N_O substitutional defect near the SiO<sub>2</sub>/GaN interface, polar-face model, 2.6 Å into the amorphous SiO2 from interface 2, the N face, (000-1), of GaN against SiO2, at a site bonded to 2 Si, Fermi level at the VBM of GaN, against N2 molecules and O2 molecules by DFT-HSE06 (remark: one site in one model; includes a wider rearrangement of the stack; not converged with the cell's size; not checked against measurements) -> E<sub>f</sub> (q = +2) 3.04 eV